Calculated properties

Calculations on the decomposition of surface-bound BCl3 to surface-bound BCl2 and Cl on Mo(321) with 23.4 coadsorbed B atoms per nm² (1.11 nm² cell) with rev-vdW-DF2 (remark: this method missed its lab check on clean surfaces' barriers; the surface itself rearranges; the layer rearranges into a lower form than its reference; an adsorbed state may be short-lived; the layer has a lower arrangement that the search missed; the saddle has no imaginary mode on a rigid slab; counts from the reactant's rearranged layer) yield an ETS − EIS, with the adsorbed reactant as initial state of 0.02 eV. With rev-vdW-DF2, we obtain for the reaction CH3C(C)NH2* → CH3C(C)NH* + H* on Rh(111) (remark: this method missed its lab check) an ETS − EIS, with the adsorbed reactant as initial state of 1.05 eV. Calculations on the reaction Ru(PhEt)(chd)* → Ru(chd)* + PhEt* on Ru(0001) precovered with 10.1 H per nm² (1.59 nm² cell, PhEt: ethylbenzene, chd: 1,3-cyclohexadiene) with optB88-vdW//rev-vdW-DF2 (remark: the same calculation in rev-vdW-DF2 missed its lab check on clean surfaces' barriers; the search may have missed a lower arrangement of the layer; the path may rise further; only an estimate, as no saddle converged) yield an ETS − EIS, with the adsorbed reactant as initial state of 1.28 eV.